According to HSE06, Co5Fe2Ge in Pbam, no. 55 has an average DOS within approximately ±0.4 eV of the Fermi level of 0.248 states/eV per atom, a spin polarization near the Fermi level of -21.98 % and a max. atomic spin moment m_s of 3.242 Bohr magnetons.
At the r²SCAN level, double perovskite MoLa2LiO6 shows a max. atomic spin moment m_s of 0.555 Bohr magnetons.
According to BEEF-vdW, Zr2Y2N3 in P-1, no. 2 has an average DOS within approximately ±0.4 eV of the Fermi level of 0.396 states/eV per atom.
At the PBEsol+SOC level, elpasolite UNaCs2Cl6 shows a max. atomic spin moment m_s of 2.473 Bohr magnetons and a maximum absolute site-resolved orbital moment m_orb of 4.357 Bohr magnetons.
According to HSE12s, a Zn3S2Se(110) slab in Cmc21, no. 36 (11.3 Å film) has a theoretical smallest direct gap of 3.522 eV.
At the PBEsol level, lanthanum diantimonide in P4/nmm, no. 129 shows a unit-cell edge length a of 4.520 angstrom, a c-axis lattice parameter of 8.586 angstrom, a ρ_calc of 7.240 g/cm3, a ⟨d_NN⟩ of 3.202 angstrom and a smallest interatomic separation of 3.196 angstrom.
According to HLE16, the (010) surface of ScIn2GaN4 in C2/m (8.0 Å film) has a WF of 5.02 eV.
According to vdW-DF-cx, CsCl-type InLa in Pm-3m, no. 221 has an average DOS within approximately ±0.4 eV of the Fermi level of 0.766 states/eV per atom.
At the HSE06 level, a VMnSb2O8(010) slab in Cmmm, no. 65 (9.8 Å film) (remark: doubtful) shows a theoretical E_g of 1.17 eV.
According to PBEsol, a CrW5(100) slab in C2/m, no. 12 (9.3 Å film) has a WF of 4.50 eV.
At the MVS level, HfAuN in Pmmn shows a theoretical E_g of 0.00 eV.
According to LDA, an Al2MgBa2As4(010) slab in C2/m, no. 12 (8.1 Å film) has an electron affinity of 3.49 eV.
At the PET-MAD-S 1.6 (machine-learned potential) level, v_{Zn} (q = 0) in GaZnAg6 in P4/mmm, no. 123 (32-atom cell, from the pure elements) shows a ΔE_f of 0.81 eV.
According to MACE-MPA-0 (machine-learned potential), a neutral Ag vacancy in IrAg2Zn5 in C2/m (32-atom cell, from the pure elements) has a ΔE_f of 0.47 eV.
According to mBEEF, an AlGa2NAs2(010) slab in Cm, no. 8 (7.5 Å film) has an electron affinity of 3.86 eV.
At the HSE06 level, In2Ba3Ge2 in Immm, no. 71 (remark: doubtful: it includes the strain energy of another functional's geometry) shows a formation energy of -0.58 eV atom⁻¹.
According to rVV10, Pt substituting for Pd (site 3 of 3) in HfPd3Te7Se in P3m1 (1 in 9) has an average DOS within approximately ±0.4 eV of the Fermi level of 0.475 states/eV per atom.
At the HSE06 level, v_{Y} (q = 0) (site 4 of 4) in Ga3Y5 in C2/m, no. 12 (32-atom cell) shows an average DOS within approximately ±0.4 eV of the Fermi level of 0.642 states/eV per atom.
At the PBEsol level, Mn_{Ni} in B2 nickel monoaluminide (1 in 16) shows an average DOS within approximately ±0.4 eV of the Fermi level of 0.498 states/eV per atom.
At the PBEsol level, Ni2CeGe2 in I4/mmm, no. 139 shows a volume per atom of 16.1 Å³ per atom.
According to MS1, an isolated sheet of ordered InTe0.25Se0.375S0.375 in Cm, no. 8 (1 layer) (remark: doubtful) has an ionisation energy of 5.55 eV.
According to RS-DDH, C substituting for Sn in Si5Ge4Sn in Cm (1 in 5) has a theoretical largest spacing between adjacent energy levels near the Fermi level of 0.688 eV and a theoretical ε(lowest unoccupied) − ε(highest occupied) of 0.688 eV.
According to WC, a neutral I vacancy (site 1 of 2) in BaSrTl2I6 in R3 (30-atom cell) has a cell spin magnetic moment of 1 Bohr magnetons and a max. atomic spin moment m_s of 0.059 Bohr magnetons.
According to r²SCAN, a neutral Bi vacancy in Cs2LiBi in Cmcm (32-atom cell) (remark: doubtful) has a cell spin magnetic moment of 1 Bohr magnetons.
At the MACE-MPA-0 (machine-learned potential) level, WK3S4 in I-43m, no. 217 shows a c11 of 25.62 GPa, a c12 of 2.24 GPa and a c44 of -30.06 GPa.
At the PBEsol+DMFT level, F_{i} (q = 0) in GaCrInF6 in C2, no. 5 (27-atom cell) shows a largest lasting magnetic moment of any d shell in the paramagnetic regime of 3.942 Bohr magnetons and a largest instantaneous d-electron local moment of 3.967 Bohr magnetons.
At the r2SCAN+rVV10 level, I substituting for Br (2-fold site) in Rb2NaScBr6 in I4/m (1 in 30) shows a substitutional energy of 0.65 eV.
According to TM, Al_{Ti} (q = 0) in titanium trialuminide in R-3m, no. 166 (36-atom cell, Ti-rich) (remark: doubtful: it includes the strain energy of another functional's geometry) has a ΔE_f of 0.04 eV.
According to LDA, Si_{Se} (site 4 of 4) in 4H-niobium diselenide (12.5% Si) has an average DOS within approximately ±0.4 eV of the Fermi level of 0.599 states/eV per atom.
At the HSE06 level, a BeSrSbH(11-20) slab in P3m1, no. 156 (4.2 Å film) shows an electron affinity of 2.62 eV.
At the HSE06 level, S_{N} in WTiN in I41md, no. 109 (1 in 10) shows a substitutional energy of 2.79 eV.
At the r²SCAN level, C_{B} (9-fold site) in NbZrB2 in C2, no. 5 (1 in 14) shows an average DOS within approximately ±0.4 eV of the Fermi level of 0.331 states/eV per atom.